r2SCAN gives the Si_Cu-H_i pair in copper (Cu) [Fm-3m] (108-site supercell, 2.19 Å apart, sharing 4 host neighbours, H beside 5 Cu) (remark: not checked against measurements) a binding energy (positive if they attract) of -0.369 eV.